{"compound": "CoNi2CuSn4", "space_group": "P3m1", "method": "MVS", "electronic DOS in a window of about ±0.2 eV centered on the Fermi energy [states/eV per atom]": 0.569}
{"compound": "LaAuGa2Al4", "space_group": "P4/mmm", "method": "DFT-LDA", "electronic DOS in a window of about ±0.2 eV centered on the Fermi energy [states/eV per atom]": 0.250}